Calculated properties

crystal  symmetry  case  method  remark  density of states within about 0.4 eV of the Fermi level [states/eV per atom]
trigonal Nb10Si7  P-31m  neutral vacant silicon site (Va_Si) (6-fold site), supercell of 34 atoms  DFT-HSE06  doubtful: the average over energy may be far from the value at the Fermi level itself, and can even change the other way  0.450